Computed values

crystal; space group; system; functional; remark; result; experimental value
Rh5VTi6(010); Cmmm; 19.3 Å film; DFT (PBEsol); -; surface energy 2.1 J/m2; -
Nb2Pd9Sb; P4/mmm; -; mBEEF; -; density of states within about 0.4 eV of the Fermi level 0.621 states/eV per atom; -
RhTiAs; F-43m; -; DFT (LDA); -; "longitudinal speed of sound in a polycrystal 5.864 km/s; transverse speed of sound in a polycrystal 2.827 km/s; elastic Debye temperature 374.2 K"; -
Cu2MgSiSe4; Pmn21; Bi at the Si position, 1 in 4; hybrid DFT (HSE06); -; "computed widest gap near the Fermi level 1.314 eV; net spin moment of the cell 1 μB; largest spin moment on one atom 0.134 μB"; -
WTiO3(001); C2/m; 13.3 Å film; hybrid DFT (HSE06); -; computed band gap 0.0 eV; -
PuRu2Si2; I4/mmm; (100) surface, 4.1 Å film; DFT (LDA); -; work function 4.7 eV; -
Al3Ag4; P1; neutral Ag monovacancy (site 4 of 4), 28-atom cell, Al-rich; SevenNet-l3i5 (machine-learned potential); -; formation energy 0.5 eV; -
LuAgTe2; P-421m; -; HSEsol; -; computed band gap 1.4 eV; -
HfCo4Ag; F-43m; Cu substituting for Ag, 1 in 4; PBEsol+DMFT; -; "largest lasting moment of a d shell in the paramagnet 0.628 μB; largest instantaneous moment of a d shell 1.544 μB"; -
cerium monosilicide(010); Pnma; 3.8 Å film; r²SCAN+SOC; -; magnetic moment 0.5 μB/atom; -
HgPb2F6(001); Immm; 12.2 Å film; hybrid DFT (HSE06); -; surface energy 0.2 J/m2; -
Al5CuPtSr(010); Imm2; 18.2 Å film; r²SCAN+D3(BJ)-ATM+SOC; -; work function 3.9 eV; -
AlLiSi; F-43m; Ge at the Si position, 1 in 16; DFT (r2SCAN); -; "lattice constant a 5.921 Å; mean distance from the doped site to its 8 nearest neighbours 2.573 Å; change in volume per atom 0.162 %"; -
HfSeTe(110); F-43m; 11.0 Å film; HISS; -; ionization potential 5.8 eV; -
SnZr4C2Sb(11-20); P-6m2; 8.4 Å film; hybrid DFT (HSE06); -; computed band gap 0.0 eV; -
CrPt5; P4/mmm; -; r²SCAN+rVV10; -; magnetic moment 0.4 μB/atom; -
ordered Ta0.875Nb0.125C; P2/m; B at the C position (site 4 of 4), 1 in 16; AM05; doubtful: it includes the strain energy of another functional's geometry; substitution energy 0.0 eV; -
Hf2CN; I41/amd; -; PET-OMat-S (machine-learned potential); -; volume 12 Å³/atom; -
Mo3Hf2Ge4; P21/c; -; PET-OMAD-S (machine-learned potential); -; volume 16 Å³/atom; -
NiRuTa2Si2; R3m; neutral Ru monovacancy, 24-atom cell, from the pure elements; DFT (PBEsol); -; formation energy 2.4 eV; -
ordered Mg0.75Zn0.25MoO4; C2; -; DFT (r2SCAN); -; electron effective mass 1.64 m_e; -
BiCu2KCl6; R-3; neutral K monovacancy, 40-atom cell; DFT (r2SCAN); -; "net spin moment of the cell 1 μB; largest spin moment on one atom 0.116 μB"; -
CdCuGd; P-62m; -; HSE03; -; "density of states within about 0.2 eV of the Fermi level 0.621 states/eV per atom; spin polarisation near the Fermi level 21.62 %; largest spin moment on one atom 7.231 μB"; -
Ga4Pd3IrY2; P-4m2; -; BLYP; -; density of states within about 0.4 eV of the Fermi level 0.566 states/eV per atom; -
Cu9Ag; Cmmm; neutral Cu monovacancy (site 3 of 5), 50-atom cell; DFT (PBEsol); -; density of states within about 0.4 eV of the Fermi level 0.287 states/eV per atom; -
InPd2Pu2(100); P4/mbm; 3.7 Å film; PBEsol+SOC; not the ground state; surface energy 1.4 J/m2; -
ZnMg2S2Se(110); Cmc21; 18.0 Å film; hybrid DFT (HSE06); -; computed band gap 3.9 eV; -
Sr2AsI; -; slab model of the (11-20) surface, about 9 Å thick (on the ordered crystal's own axes), with Sb for the outermost As; DFT (PBEsol); -; electron affinity 2.7 eV; -
GaInNSb(100); Pmn21; 5.7 Å film; DFT (PBEsol); -; ionization potential 5.0 eV; -
SrGeN2; P21/c; -; SCAN+rVV10; -; electron effective mass 0.31 m_e; -
B-tantalum pentoxide; -; Mn at the Ta position, 1 in 8; DFT (PBEsol); -; "computed widest gap near the Fermi level 0.699 eV; computed gap between filled and empty levels 0.190 eV"; undoped Ta2O5 (phase not stated): band gap 4.0 eV (approximate)
Al2PdZr2(100); P4/mbm; 19.4 Å film; hybrid DFT (HSE06); -; density of states within about 0.2 eV of the Fermi level 0.287 states/eV per atom; -